Computed values

According to DFT-r2SCAN, baddeleyite-type scandium oxide fluoride (-1% (001) biaxial strain) has a d_max from F to its first coordination shell of 2.285 angstrom and an out-of-plane strain normal to (001) of 0.707 %.

According to DFT-r2SCAN, MgVF6 [C2/m, monoclinic] (+1% (100) biaxial strain) has a d_max from F to its first coordination shell of 1.978 angstrom and an out-of-plane strain normal to (100) of -0.209 %.

At the r²SCAN+D3(BJ) level, C10H4F3NO2S [P21/c, monoclinic] (at 2 gigapascals) shows a d_max from F to its first coordination shell of 1.353 angstrom and a volume strain ε_V of -10.42 %.

At the DFT-HSE06 level, MgGaF5 [C2/c, monoclinic] (-3.6% (100) biaxial strain) shows a d_max from F to its first coordination shell of 1.974 angstrom and an out-of-plane strain normal to (100) of 0.400 %.

According to DFT-HSE06, K2HfHF5 [Amm2, orthorhombic] (at 16 gigapascals) (remark: doubtful: two programs disagree under PBEsol) has a d_max from F to its first coordination shell of 2.457 angstrom.

At the DFT-r2SCAN level, Ag2InF5 [Cmcm, orthorhombic] (+0.5% (010) biaxial strain) shows a d_max from F to its first coordination shell of 2.423 angstrom.